Calculated properties

OH-terminated α-cristobalite SiO$_{2}$(101) with 4.9 single Si-OH groups per nm², band of the Zr-Cl stretch of Cl bonded to Zr (one mode per cell) at the reacting site after the step Hf-O-H* + ZrCl4 → Hf-O-ZrCl3* + HCl (earlier: HfCl4 binds at O-H and loses Cl as HCl, then H2O replaces the grafted group's Cl with OH, releasing HCl (three times)), lateral cell size 1.6 nm²
functional: DFT (PBEsol)
remark: not checked against measurements; the product may have lower forms; less sure, as it couples to atoms that were held
absolute IR intensity A per cell (E-field perpendicular to the surface): 0.5 km/mol